First-principles data

crystal	space group	system	experiment	functional	remark	m_e* [m0]
Y2In3Al2N7	R3m, #160	-	-	DFT-PBEsol	doubtful	0.39
Li2BiAsF12	P-1, #2	+1.6% (001) biaxial strain, out-of-plane dimension fixed	-	DFT-PBE	-	2.00
wurtzite-stannite MgCu2SiSe4	-	uniaxially strained by -1.5% along [100]	-	DFT-r2SCAN	-	0.17
Zn5Se3Te2	Imm2, #44	uniaxially strained by +2% along [001]	-	PBE+D3(BJ)	-	0.08
W3MoS7Te	-	ultrathin sheet, under an in-plane biaxial strain of +2.4%	-	DFT-r2SCAN	-	0.32
Sr2HfSnO6	Fm-3m, #225	-	-	DFT-PBEsol	-	0.34
beta-Si3N4	P63/m	-3% uniaxial strain along [1-100], other dimensions held	Si3N4 (amorphous): electron mass = 0.5 m_e (film, approximate value)	PBEsol+D3(BJ)	-	0.49
ZrSi3O8	Pm, #6	-	-	DFT-PBE	doubtful	1.30
CuIn2Se3Br	P1, #1	uniaxially strained by +2% along [100]	-	DFT-PBE	-	0.17
InGaN2	Cm, #8	-	-	DFT-PBE	-	0.05
Sc3InN4	P21/m	-0.75% uniaxial strain along [100]	-	SCAN	-	0.47
ScAlO3	R32, #155	uniaxially strained by +2% along [0001]	-	DFT (LDA)	-	1.74
GeSi11	C2	+0.75% shear strain between [100] and [010]	-	DFT (LDA)	doubtful	0.28
KLiTaNbO6	R3	-	-	DFT-r2SCAN	-	1.50
hexagonal BN	-	uniaxially strained by -0.75% along [0001]	-	DFT (LDA)	-	0.50
HgAg6Cl8	Fm-3m, #225	-	-	DFT-PBEsol	-	0.29